{"formula": "Ni/Cu(100) (single adatom, 3% biaxial tensile strain)", "xc": "GGA-PBEsol", "remark": "not checked against measurements", "surface migration energy by the hopping mechanism, easiest direction [eV]": 0.946, "adatom–surface atom exchange barrier, Eex [eV]": 0.446}